{"compound": "Li6P2Te7Se", "space_group": "Pm", "method": "BLYP", "volume [Å³ per atom]": 31.8}
{"compound": "monoclinic Tl2Ga2S3Te", "space_group": "Pm", "method": "PET-OMAD-S (machine-learned potential)", "volume [Å³ per atom]": 24.5}
{"compound": "cubic MgRh2Si", "space_group": "Fm-3m", "method": "DFT (PBEsol)", "volume [Å³ per atom]": 13.1}
{"compound": "monoclinic CoIrGeSi3", "space_group": "Cm", "method": "DFT (PBEsol)", "volume [Å³ per atom]": 14.3}